At the PBE0 level, Ge₂BiSbTe₅ (R3m) (remark: doubtful) shows a calculated energy gap of 0.84 eV.

According to PBEsol, MgHfO₃ (R-3) has a calculated energy gap of 5.01 eV.